We ran SCAN on orthorhombic BaPb$_{3}$Te$_{4}$ in Cmmm and found that its calculated band-gap energy is 1.3 eV. We ran GGA-PBEsol on hexagonal WTi$_{5}$C$_{6}$ in P-6m2 (on the lattice of WMo5C6) and found that its calculated band-gap energy is 0.0 eV. When tetragonal Mg$_{2}$Y$_{3}$Sc in P4/mmm (+3% uniaxial strain along [100]) is calculated with HSE, the calculated band-gap energy is 0.0 eV. We ran HSEsol on tetragonal Be$_{2}$SnPbSb$_{4}$ in I-4 and found that its calculated band-gap energy is 0.0 eV.